Simulation summary

When ZrTiCl6 (P-31m) is calculated with LDA (remark: doubtful: it includes the strain energy of another functional's geometry), the ΔEf is -1.96 eV atom⁻¹.
When Sn3PbGe2Si2 (Fmm2) is calculated with r²SCAN+SOC, the DOS near EF (about ±0.4 eV) is 0.102 states/eV per atom.
When a neutral hafnium vacancy in trigonal ordered Hf0.5Ti0.5Se2 (#164) (24-atom supercell, elemental reference states) is calculated with PBE+D3(BJ), the formation enthalpy is 6.70 eV.
When hexagonal Ru3Fe(0001) (#194) (thickness t = 4.2 Å) is calculated with LDA (remark: doubtful), the DOS near EF (about ±0.2 eV) is 1.554 states/eV per atom.
When B substituting for Si in Ge7Si (R3) (1 in 4) is calculated with GGA-PBE (remark: doubtful: it includes the strain energy of another functional's geometry), the substitution energy is 0.73 eV.
When monoclinic AlBSbAs (#6) is calculated with r²SCAN, the calculated band gap Eg is 0.00 eV.
When a neutral hafnium vacancy in monoclinic Hf2Y2O7 (#12) (simulation box of 33 atoms) is calculated with HSE (remark: doubtful), the calculated largest energy gap near the Fermi level is 2.510 eV.
When the (010) surface of SiGe (Pmm2) (21.8 Å film, hydrogen-capped) is calculated with rVV10, the electron affinity (EA) is 3.81 eV.